Task: estimate the HSE06 result for Sn₂Ca₁₂SiGeO₄ (Pmm2).
Answer: mixing energy relative to Ca₆SnGeO₂ and Ca₆SnSiO₂ in the Pmma structure 0.015 meV/atom